Simulation summary

wurtzite AlN (space group P63mc), Mg on Al's site next to Zn on Al's site, charge +1, spin 3/2, about C1 symmetry, nucleus: N with 3 Al at 1.89 to 1.92 Å and 1 Zn at 2.07 Å, 6.12 Å from the atom with the most spin / HSE06 (remark: the ground state is unsure) / smallest-magnitude principal value of the ¹⁴N hyperfine tensor: -2.79 MHz / intermediate-magnitude principal value of the ¹⁴N hyperfine tensor: -3.53 MHz / largest-magnitude principal value of the ¹⁴N hyperfine tensor: 20.9 MHz / core contribution to A_iso(¹⁴N): -8.33 MHz
Ru(dmbd)(CO)3 adsorbed on Ru(10-15), dmbd: 2,3-dimethylbutadiene / detailed balance with unit sticking on r²SCAN+rVV10//rev-vdW-DF2 (remark: the same calculation in rev-vdW-DF2 missed its lab check on binding energies) / log10 of the rate constant for desorption in s⁻¹ at 200 °C: -40.0 / log10 of the rate constant for desorption in s⁻¹ at 300 °C: -29.6 / log10 of the rate constant for desorption in s⁻¹ at 400 °C: -22.3